Calculated properties

* rock-salt hafnium(IV) carbide: r2SCAN meta-GGA density of states N(E) averaged over approximately EF ± 0.2 eV 0.120 states/eV per atom, Drude ħω_p (rms average over x, y and z) 3.666 eV, mean ρ0 × λ over crystal directions 28.18 10⁻¹⁶ Ω m²
* monoclinic cobalt monogermanide, -1.2% biaxial strain parallel to (001): DFT (PBEsol) density of states N(E) averaged over approximately EF ± 0.2 eV 0.541 states/eV per atom, energy relative to the unstrained structure 4.009 meV per atom, average of the two in-plane principal stresses (tension taken as positive) -4.051 GPa
* Nb3Zr2N5 in R-3m, at a pressure of 1.5 GPa: DFT (PBE) (remark: doubtful) density of states N(E) averaged over approximately EF ± 0.2 eV 0.464 states/eV per atom
* NiTi5BSi2 in Amm2: DFT (PBE) density of states N(E) averaged over approximately EF ± 0.2 eV 0.929 states/eV per atom
* copper(II) sulphide (CuS) in P42/mmc, under uniaxial strain of -3% in the [110] direction: r2SCAN+D4 density of states N(E) averaged over approximately EF ± 0.2 eV 0.383 states/eV per atom, mean Fermi speed 6.330 10⁵ m/s, energy relative to the unstrained structure -0.146 meV per atom, uniaxial tensile stress (negative in compression) 0.068 GPa
* Sb2TiAlO6 in I4/m, at a pressure of 12 GPa: DFT-LDA density of states N(E) averaged over approximately EF ± 0.2 eV 0.296 states/eV per atom
* SnSi2 in P6/mmm: DFT (PBE) density of states N(E) averaged over approximately EF ± 0.2 eV 0.553 states/eV per atom, mean Fermi speed 11.07 10⁵ m/s, energy relative to the Imm2 phase 315.4 meV per atom
* Sc2ZrAs2S2 in Pmmm: DFT-LDA density of states N(E) averaged over approximately EF ± 0.2 eV 0.390 states/eV per atom